DFT results

Ga₂S₂Te (#109), substitutional lead impurity at the gallium site, substitution level 1/12 / DFT-PBE / substitution energy: 1.50 eV
Y₂Ge₂Te₅ (#164), substitutional tin impurity at the germanium site, substitution level 1/8 / DFT-r2SCAN (remark: doubtful: it includes the strain energy of another functional's geometry) / substitution energy: -0.51 eV
AlGaCoFe (#99), substitutional cadmium impurity at the gallium site, substitution level 1/8 / MACE-MPA-0 (machine-learned potential) / substitution energy: 1.87 eV
GaP, substitutional tellurium impurity at the phosphorus site, substitution level 1/27 / r2SCAN+rVV10 / substitution energy: 1.78 eV
wurtzite ZnS (#186), substitutional phosphorus impurity at the sulfur site, substitution level 1/18 / RPBE (remark: doubtful: it includes the strain energy of another functional's geometry) / substitution energy: 2.32 eV
Al₄CuRu (#166), substitutional silicon impurity at the aluminum site (10-fold site), substitution level 1/16 / DFT-PBE (remark: doubtful: it includes the strain energy of another functional's geometry) / substitution energy: -0.25 eV
SnReS4 (P-6m2), Br substituting for S (next to 3 Re), 1 in 16 / optB88-vdW / substitution energy: 1.15 eV
ZrHf₃O₈ (#25), substitutional chlorine impurity at the oxygen site (site 6 of 6), substitution level 1/16 / DFT-PBE / substitution energy: 5.11 eV
HgCd₃SeTe₃ (#160), substitutional chlorine impurity at the selenium site, substitution level 1/4 / PET-OMAD-S (machine-learned potential) / substitution energy: -0.32 eV
SnZn₂GeO₆ (#146), substitutional fluorine impurity at the oxygen site (4-fold site), substitution level 1/24 / DFT-PBE / substitution energy: -0.09 eV
BC₂N (#25), substitutional aluminum impurity at the boron site, substitution level 1/8 / DFT-PBEsol (remark: doubtful) / substitution energy: 4.20 eV
stishovite (SiO₂) (#136), substitutional silver impurity at the silicon site, substitution level 1/8 / DFT (LDA) (remark: doubtful: it includes the strain energy of another functional's geometry) / substitution energy: 10.62 eV
Si₃C (#156), substitutional phosphorus impurity at the carbon site, substitution level 1/9 / DFT-PBEsol / substitution energy: -0.62 eV
Ga4Se3S (P3m1), As substituting for S, 1 in 4 / MACE-MPA-0+D3(BJ) (machine-learned potential) / substitution energy: 1.46 eV
W₂Nb₂CN₃ (#6), substitutional manganese impurity at the tungsten site (next to 2 C and 4 N), substitution level 1/6 / DFT-PBEsol / substitution energy: 0.43 eV
In3La3TlGa2 (P3), Cd substituting for Ga (next to 3 In and 6 La), 1 in 6 / PET-OMat-S (machine-learned potential) / substitution energy: 0.52 eV